DFT results

Within DFT-r2SCAN, ScZnSi [No. 62] is found to have a DOS(E_F) of 0.56 per eV per atom.
Within DFT-r2SCAN, LiZn3F8 [No. 8] is found to have a DOS(E_F) of 0.26 per eV per atom.
CaSc4Cu5 [No. 123] was studied in DFT-r2SCAN, where its DOS(E_F) equals 0.60 per eV per atom.
Within r²SCAN+rVV10, AgMn2GeTe4 [No. 121] is found to have a DOS(E_F) of 0.041 per eV per atom.
Within DFT-r2SCAN, SrNi5Sn3 [No. 63] is found to have a DOS(E_F) of 0.56 per eV per atom.
Within DFT-r2SCAN, Sc2PdS [Cmcm] is found to have a DOS(E_F) of 0.49 per eV per atom.
Sc6Fe2Co [No. 71] was studied in DFT-r2SCAN, where its DOS(E_F) equals 0.75 per eV per atom.
Within DFT-r2SCAN, HfZrFeCu [No. 216] is found to have a DOS(E_F) of 0.70 per eV per atom.
CoNi2Pt [No. 123] was studied in DFT-r2SCAN, where its DOS(E_F) equals 0.90 per eV per atom.
Nb3SiN [Cmcm] was studied in DFT-r2SCAN, where its DOS(E_F) equals 0.36 per eV per atom.
Within DFT-r2SCAN, FeBi2 [No. 140] is found to have a DOS(E_F) of 0.51 per eV per atom.
Ba2AgGa4Sn3 [No. 115] was studied in DFT-r2SCAN, where its DOS(E_F) equals 0.43 per eV per atom.
Within DFT-r2SCAN, BaMgIn2Sn [No. 44] is found to have a DOS(E_F) of 0.26 per eV per atom.
Within r²SCAN+rVV10, LaZrSb2 [No. 166] is found to have a DOS(E_F) of 0.57 per eV per atom.
Within DFT-r2SCAN, Y4GaAsS2 [No. 10] is found to have a DOS(E_F) of 0.21 per eV per atom.
Co2AuSi4 [No. 166] was studied in DFT-r2SCAN, where its DOS(E_F) equals 0.36 per eV per atom.
Ba2SiN2 [No. 64] was studied in DFT-r2SCAN, where its DOS(E_F) equals 0.087 per eV per atom.
ScZr5Ru4 [P4/mmm] was studied in DFT-r2SCAN, where its DOS(E_F) equals 0.45 per eV per atom.
Within DFT-r2SCAN, Mg3Pd3Ga8 [No. 71] is found to have a DOS(E_F) of 0.29 per eV per atom.
K2Be2F7 [C2/m] was studied in DFT-r2SCAN, where its DOS(E_F) equals 0.13 per eV per atom.
La2MgCoSn [P4/mmm] was studied in DFT-r2SCAN, where its DOS(E_F) equals 0.41 per eV per atom.
Mg4AlB10 [No. 191] was studied in DFT-r2SCAN, where its DOS(E_F) equals 0.18 per eV per atom.
TaIrPd2 [No. 38] was studied in DFT-r2SCAN, where its DOS(E_F) equals 0.33 per eV per atom.
ZrCuAu [I4mm] was studied in DFT-r2SCAN, where its DOS(E_F) equals 0.33 per eV per atom.